crystal	symmetry	functional	remark	result
LiLa₂RuO₆	C2/m, no. 12	SevenNet-l3i5 (machine-learned potential)	not the ground state	formation energy -2.43 eV per atom
ZnPdNiIn	F4̄3m, no. 216	SevenNet-l3i5 (machine-learned potential)	without LO-TO splitting	highest zone-center phonon frequency 178 cm⁻¹
Zn₂SeCl₂	P3̄m1, no. 164	PBEsol+D3	-	volume 19.4 Å³ per atom
hcp Sn	-	DFT (PBEsol)	-	density of states within about 0.2 eV of the Fermi level 0.498 states/eV per atom; Drude plasma energy (mean over directions) 10.36 eV; Drude plasma energy (in the basal plane) 10.26 eV; Drude plasma energy (along c) 10.55 eV; resistivity times mean free path, ρλ (mean over directions) 6.713 10⁻¹⁶ Ω m²; resistivity times mean free path, ρλ (in the basal plane) 6.879 10⁻¹⁶ Ω m²